First-principles data

formula	case	theory	remark	¹⁷O quadrupolar coupling constant C_Q [MHz]	EFG asymmetry parameter η
amorphous indium-zinc oxide (5:1 In:Zn)	O atom (bonded to 4 In; 3.39 Å from the defect) at interstitial H (charge -1; as H on metal; nearest metals In at 1.8 Å, In at 1.9 Å, Zn at 2.2 Å, Zn at 3.5 Å and In at 3.5 Å)	r²SCAN	such values missed their lab check; a learned potential made the glass; usually not the lowest form at this charge; the sign means little, as η is near 1	2.26	0.95